Simulation summary

According to PBEsol on r2SCAN geometries, As on Cu's site at the top of the slip by 1/6[11-2] on (111) in Cu in Fm-3m (remark: not checked against measurements) has a ΔE_seg (site adjacent to the fault plane, nearest position, negative = segregation favored) of -0.138 eV.
At the r2SCAN level, Mg substituting for Mo at the (110) stacking fault in MoSi2 (moly disilicide) in I4/mmm, tetragonal (R = 1/4[1-11]) (remark: not checked against measurements) shows a ΔE_seg (site adjacent to the fault plane, nearest position, negative = segregation favored) of 0.225 eV and an E_seg at the most stable site near the fault, negative for binding of -0.171 eV.